Calculated properties

At the DFT (LDA) level, MnCoNi2 in C2/m shows a density of states within about 0.2 eV of the Fermi level of 1.554 states/eV per atom, a mean Fermi velocity of 2.170 10⁵ m/s, a spin polarisation near the Fermi level of -19.84 % and a largest spin moment on one atom of 0.567 μB.